Computed values

[r2SCAN+rVV10] fluorinated α-Al2O3(0001), with 10.2 F per nm², ligand transfer F* + HI → I* + HF, which hands I to a top Al atom (originally bonded to 2 O and 2 F), 1.37 nm² cell (remark: the starting site has a lower form): I-Al distance at the transition state (a bond that the reaction forms) = 2.69 Å, H-F distance at the transition state (a bond that the reaction forms) = 1.13 Å, H-I distance at the transition state (a bond that the reaction breaks) = 1.94 Å, F-Al distance at the transition state (a bond that the reaction breaks) = 1.83 Å, lower bound on the transition state's imaginary frequency = 258 cm-1